Calculations on Zr<sub>6</sub>CSb [#148] with r²SCAN yield a resistivity ρ at 300 K of 63.3 micro-ohm cm.
With PBEsol, we obtain for RhIr<sub>2</sub>Ru<sub>3</sub>Mo<sub>2</sub> [#38] a resistivity ρ at 300 K of 10.3 micro-ohm cm.
Calculations on Ga<sub>2</sub>InZnLa [#44] with r²SCAN yield a resistivity ρ at 300 K of 22.4 micro-ohm cm.
With PBEsol, we obtain for Ti2MoB2 [P4/mbm] a resistivity ρ at 300 K of 12.8 micro-ohm cm.
Calculations on VB<sub>3</sub> [#166] with r²SCAN yield a resistivity ρ at 300 K of 36.1 micro-ohm cm.
With PBEsol, we obtain for YRuSi [P4/nmm] (on the lattice of YNiSi) a resistivity ρ at 300 K of 31.5 micro-ohm cm.
With PBEsol, we obtain for In [I4/mmm] (+1.6% uniaxial strain along [110]) a resistivity ρ at 300 K of 7.5 micro-ohm cm. In the lab, unstrained In (face-centered tetragonal, I4/mmm) shows a resistivity of 8.8 μΩ cm (295 K).
Calculations on NbNi2 [Cmcm] with r²SCAN yield a resistivity ρ at 300 K of 22.2 micro-ohm cm.
Calculations on WV [#227] with PBEsol yield a resistivity ρ at 300 K of 7.5 micro-ohm cm.
With r²SCAN, we obtain for Y2ScIn2 [Immm] a resistivity ρ at 300 K of 84.7 micro-ohm cm.
Calculations on HfLaP<sub>2</sub> [#166] (lattice parameters set to SrHfP<sub>2</sub> values) with PBEsol yield a resistivity ρ at 300 K of 19.0 micro-ohm cm.
Calculations on Cu<sub>6</sub>NiRh [#123] with r²SCAN yield a resistivity ρ at 300 K of 7.5 micro-ohm cm.
With PBEsol, we obtain for InCd<sub>2</sub>N [#166] (lattice parameters set to Mg<sub>2</sub>InN values) a resistivity ρ at 300 K of 48.5 micro-ohm cm.
Calculations on Al<sub>2</sub>Ti [#194] (lattice parameters set to ScAl<sub>2</sub> values) with PBEsol (remark: doubtful) yield a resistivity ρ at 300 K of 60.9 micro-ohm cm.
Calculations on HfTi2Si6 [C222] with PBEsol yield a resistivity ρ at 300 K of 15.2 micro-ohm cm.
Calculations on Ti<sub>5</sub>HfC<sub>6</sub> [#164] with PBEsol yield a resistivity ρ at 300 K of 14.2 micro-ohm cm.
With r²SCAN, we obtain for Au<sub>2</sub>BaP<sub>4</sub> [#139] a resistivity ρ at 300 K of 130.1 micro-ohm cm.
Calculations on MoNbZrN<sub>3</sub> [#182] with PBEsol yield a resistivity ρ at 300 K of 40.8 micro-ohm cm.
With r²SCAN, we obtain for CaIn3 [Pm-3m] a resistivity ρ at 300 K of 11.7 micro-ohm cm.
Calculations on Ga<sub>3</sub>PdIr<sub>2</sub> [#123] with PBEsol yield a resistivity ρ at 300 K of 14.9 micro-ohm cm.
With r²SCAN, we obtain for Zr2GaC [R3m] (remark: doubtful) a resistivity ρ at 300 K of 34.3 micro-ohm cm.
Calculations on PdTa<sub>2</sub> [#140] with PBEsol yield a resistivity ρ at 300 K of 76.0 micro-ohm cm.
With r²SCAN, we obtain for Ag<sub>2</sub>YMg [#225] a resistivity ρ at 300 K of 23.5 micro-ohm cm.
With r²SCAN, we obtain for ZnCu<sub>3</sub>V<sub>2</sub> [#123] a resistivity ρ at 300 K of 20.6 micro-ohm cm.